Calculated properties

We ran B3LYP-D4/C-PCM on the fifth intermediate in the aqueous cleavage of the Si-N bond of Si(NH2)2(OH)-N(SiH3)2 (a cluster model of silicon nitride) by water (helped by H3PO4) (3 further explicit waters, etchant at 1 mol/L, associative path; at this point: adduct) and found that its Si-N distance (bond to the leaving group) is 1.751 Å.
We ran transition-state theory on HSE06-D3(BJ)//r²SCAN+rVV10 with a CCSD(T) cluster correction on the etch step (*O)2SiF2 + Cl2(g) → (*O)SiClF2 + *OCl (Cl2 breaking the Si-O back bond; once the site has reacted with 1 HF) on amorphous SiO2 with 1.4 free OH per nm² (at the Si that starts bonded to F at 1.58, F at 1.58, O at 1.59 and O at 1.60 Å, whose 1.59 Å bond breaks, 1.45 nm² cell) (remark: r2SCAN+rVV10 missed its lab check on barriers; a lower path may exist; one patch of a glass that a learned potential made; one site of one small amorphous model; the surface is metastable, as it has a lower form) and found that its log10 of the rate of crossing the barrier in s⁻¹ (from the gas at 1 Torr, per free site, 25 °C) is -53.3, its log10 of the rate of crossing the barrier in s⁻¹ (from the gas at 1 Torr, per free site, 250 °C) is -29.5, its log10 of the rate of crossing the barrier in s⁻¹ (from the gas at 1 Torr, per free site, 600 °C) is -16.8, its log10 of the rate constant of crossing the barrier in s⁻¹ (from the adsorbed state, 25 °C) is -49.5, its log10 of the rate constant of crossing the barrier in s⁻¹ (from the adsorbed state, 250 °C) is -23.3 and its log10 of the rate constant of crossing the barrier in s⁻¹ (from the adsorbed state, 600 °C) is -9.3.